crystal  case  method  remark  result
bare (100)-oriented germanium surface with asymmetric dimers in a primitive (2×2) pattern  O atom (bonded to O, and to Ge of the surface; one of 2 alike) of intact adsorbed O2, θ = 0.78 nm⁻²  r2SCAN ΔSCF on r2SCAN+rVV10 geometries  at best metastable, as a reacted form is lower; less sure, as electrons probably drifted into a level that the hole pulls down  binding energy E_b of the oxygen 1s level with respect to the vacuum level of the surface without adsorbates (calibrated to one measured line) 535.71 eV
amorphous Ta2O5 with 4.7 OH groups/nm²  surface O atom (bonded to H and Ta, and to Ti of the adsorbate; donating an H bond to O; 1.1 Å below the adsorbate-free surface's top heavy atom) beside the adsorbed product of the step O-H* + Ti(OiPr)4 → O-Ti(OiPr)3* + iPrOH, θ = 0.79 nm⁻²  r2SCAN ΔSCF on r2SCAN+rVV10 geometries  its lab check passed, but had no case like this; one small patch, and a learned potential made the glass; the surface is metastable, as it has a lower form; the product may have lower forms  binding energy E_b of the oxygen 1s level with respect to the vacuum level of the surface without adsorbates (calibrated to one measured line) 535.99 eV; O 1s binding energy shift relative to the substrate peak 0.75 eV; O 1s initial-state shift vs. the substrate line -0.04 eV; final-state (screening) contribution to the O 1s binding energy shift from the substrate line 0.79 eV
fluorinated wurtzite ZnO(10-10) with 11.9 F per nm²  surface O atom (bonded to 4 Zn; 1.5 Å below the adsorbate-free surface's top heavy atom) beside reacted SiHCl3 (split into Cl2HSi (on O) and Cl (on Zn)), θ = 0.75 nm⁻²  HSE06 ΔSCF on r2SCAN+rVV10 geometries  its lab check passed, but had no case like this; the surface is metastable, as it has a lower form; other products may be lower  binding energy E_b of the oxygen 1s level with respect to the vacuum level of the surface without adsorbates (calibrated to one measured line) 537.48 eV; O 1s binding energy shift relative to the substrate peak 0.24 eV
bare monoclinic ZrO2(-111)  surface O atom (bonded to 3 Zr, and to Mg of the adsorbate; 0.6 Å below the adsorbate-free surface's top heavy atom; one of 2 alike) beside intact adsorbed MgCp2, coverage 0.75 per nm²  r2SCAN ΔSCF on r2SCAN+rVV10 geometries  its lab check passed, but had no case like this; partly dissociated, with a bond stretched by over 18%  binding energy E_b of the oxygen 1s level with respect to the vacuum level of the surface without adsorbates (calibrated to one measured line) 534.83 eV; O 1s binding energy shift relative to the substrate peak -0.32 eV; O 1s initial-state shift vs. the substrate line -0.36 eV; final-state (screening) contribution to the O 1s binding energy shift from the substrate line 0.04 eV
clean monoclinic HfO2(001) slab  surface O atom (bonded to Hf, and to C of the adsorbate; 0.2 Å above the adsorbate-free surface's top heavy atom) beside intact adsorbed hexafluoroacetylacetone (enol), θ = 0.95 nm⁻²  r2SCAN ΔSCF on r2SCAN+rVV10 geometries  its lab check passed, but had no case like this; the surface is metastable, as it has a lower form; at best metastable, as a reacted form is lower; a bond of the surface opens  binding energy E_b of the oxygen 1s level with respect to the vacuum level of the surface without adsorbates (calibrated to one measured line) 537.06 eV; O 1s binding energy shift relative to the substrate peak 1.01 eV; O 1s initial-state shift vs. the substrate line 0.18 eV; final-state (screening) contribution to the O 1s binding energy shift from the substrate line 0.83 eV
(0001) surface of AlN with three fluorine atoms for every four outermost aluminum atoms  O atom (bonded to H and C, and to Al of the surface; donating an H bond to F) of intact adsorbed MeOH, θ = 1.00 nm⁻²  r2SCAN ΔSCF on r2SCAN+rVV10 geometries  its lab check passed, but had no case like this; the slab has an unscreened polarization field; the slab's own field lowers the top's lines by roughly 0.55 eV against the substrate's; a bond of the surface opens  binding energy E_b of the oxygen 1s level with respect to the vacuum level of the surface without adsorbates (calibrated to one measured line) 540.12 eV
hexagonal La2O3(0001) hydroxylated to 10.0 OH groups/nm²  surface O atom (bonded to 3 La, and to Al of the adsorbate; 0.3 Å below the adsorbate-free surface's top heavy atom) beside the adsorbed product of the step O-H* + AlMe3 → O-AlMe2* + CH4, θ = 0.83 nm⁻²  r2SCAN ΔSCF on r2SCAN+rVV10 geometries  its lab check passed, but had no case like this; one of several forms of this termination; the surface is metastable, as it has a lower form; the product may have lower forms; a little less sure, as it converged slowly  binding energy E_b of the oxygen 1s level with respect to the vacuum level of the surface without adsorbates (calibrated to one measured line) 532.57 eV
amorphous Al2O3 with 7.2 OH groups/nm²  surface O atom (bonded to 3 Al; accepting an H bond from O; 2.9 Å below the adsorbate-free surface's top heavy atom) beside intact adsorbed octafluorocyclobutane, θ = 0.90 nm⁻²  HSE06 ΔSCF on r2SCAN+rVV10 geometries  its lab check passed, but had no case like this; one small patch, and a learned potential made the glass; the surface is metastable, as it has a lower form; a bond of the surface opens  binding energy E_b of the oxygen 1s level with respect to the vacuum level of the surface without adsorbates (calibrated to one measured line) 535.80 eV; O 1s binding energy shift relative to the substrate peak -0.20 eV
hydroxylated rutile SnO2(110), 4.7 OH_t and 4.7 OH_b per nm²  surface O atom (bonded to 2 Sn, and to In of the adsorbate; 0.7 Å below the adsorbate-free surface's top heavy atom) beside the adsorbed product of the step O-InMe2* + H2O → O-InMe(OH)* + CH4 (earlier: InMe3 binds at O-H and loses Me as CH4), θ = 0.78 nm⁻²  HSE06 ΔSCF on r2SCAN+rVV10 geometries  its lab check passed, but had no case like this; the product may have lower forms  binding energy E_b of the oxygen 1s level with respect to the vacuum level of the surface without adsorbates (calibrated to one measured line) 536.16 eV; O 1s binding energy shift relative to the substrate peak 0.13 eV
TiN(111)–monoclinic HfO2(001)–TiN(111) sandwich structure  added O atom (bonded to 1 Hf at 1.97 Å and 3 Ti at 2.01 to 2.09 Å; 0.9 Å outside the electrode's outer plane) at interstitial O (0.9 Å outside the electrode's outer plane) in a stack  PBEsol ΔSCF on r2SCAN geometries  atoms' shifts narrowly missed their lab check; one small model of the interface; the oxide's binding energies are probably too high  O 1s XPS peak position in binding energy (E_F = 0, calibrated to one measured peak) 531.31 eV
hydroxylated β-Ga2O3(010) surface with 5.8 terminal and 5.8 bridging OH groups per nm²  surface O atom (bonded to H and Ga, and to Ga of the adsorbate; 0.3 Å below the adsorbate-free surface's top heavy atom) beside the adsorbed product of the step O-GaEt2* + H2O → O-GaEt(OH)* + C2H6 (earlier: GaEt3 binds at O-H and loses Et as C2H6), θ = 0.73 nm⁻²  HSE06 ΔSCF on r2SCAN+rVV10 geometries  its lab check passed, but had no case like this; the product may have lower forms  binding energy E_b of the oxygen 1s level with respect to the vacuum level of the surface without adsorbates (calibrated to one measured line) 537.90 eV; O 1s binding energy shift relative to the substrate peak 2.14 eV
TiN(001)/a-Al2O3/TiN(001) stack with 5.2 extra O atoms per nm²  O atom (bonded to 1 Si at 1.71 Å and 2 Al at 2.00 Å; bonded to the added Si; 3.8 Å into the amorphous Al2O3 from the electrode's outer plane) at Si on Al's site (2.2 Å into the amorphous Al2O3 from the electrode's outer plane) in a stack  PBEsol ΔSCF on r2SCAN geometries  atoms' shifts narrowly missed their lab check; one small model of the interface; the stack has a lower, rebuilt form; the oxide's binding energies are probably too high  O 1s XPS peak position in binding energy (E_F = 0, calibrated to one measured peak) 530.76 eV
TaN(001)/a-HfO2/TaN(001) stack with 4.8 extra O atoms per nm²  O atom (bonded to 1 Si at 1.64 Å and 2 Hf at 2.08 to 2.20 Å; bonded to the added Si; 4.3 Å into the amorphous HfO2 from the electrode's outer plane) at Si on Hf's site (3.0 Å into the amorphous HfO2 from the electrode's outer plane) in a stack  PBEsol ΔSCF on r2SCAN geometries  atoms' shifts narrowly missed their lab check; one small model of the interface; the stack has a lower, rebuilt form; includes a wider rearrangement of the stack; the oxide's binding energies are probably too high  O 1s XPS peak position in binding energy (E_F = 0, calibrated to one measured peak) 531.86 eV
α-cristobalite SiO2(101) slab with single (Q3) silanols at a coverage of 4.9 nm⁻²  surface O atom (bonded to Si, and to V of the adsorbate; 0.3 Å below the adsorbate-free surface's top heavy atom) beside the adsorbed product of the step O-H* + V(NMe2)4 → O-V(NMe2)3* + HNMe2, θ = 0.61 nm⁻²  PBEsol ΔSCF on r2SCAN+rVV10 geometries  its lab check passed, but had no case like this; the product may have lower forms  binding energy E_b of the oxygen 1s level with respect to the vacuum level of the surface without adsorbates (calibrated to one measured line) 536.42 eV; O 1s binding energy shift relative to the substrate peak -1.52 eV
β-Si3N4(0001) termination carrying 6.0 OH + 6.0 NH per nm²  surface O atom (bonded to Si, and to B of the adsorbate; accepting 2 H bonds from N; 0.1 Å below the adsorbate-free surface's top heavy atom) beside intact adsorbed BCl3, θ = 0.67 nm⁻²  PBEsol ΔSCF on r2SCAN+rVV10 geometries  its lab check passed, but had no case like this; the surface is metastable, as it has a lower form; a bond of the surface opens  binding energy E_b of the oxygen 1s level with respect to the vacuum level of the surface without adsorbates (calibrated to one measured line) 537.34 eV
clean (0001) surface of cobalt  O atom (bonded to C; one of 3 alike) of intact adsorbed W(CO)6, θ = 1.19 nm⁻²  RPBE ΔSCF on r2SCAN+rVV10 geometries  its lab check passed, but had no case like this; at best metastable, as a reacted form is lower; a charge-transfer final state, so the main line may lie higher  O 1s core-level binding energy (CLBE, Fermi-level reference, aligned to one measured peak) 532.26 eV